Simulation summary

r²SCAN+rVV10 predicts that Ba4Sr8Ca (space group R-3m) has a formation enthalpy of 0.0 eV/atom.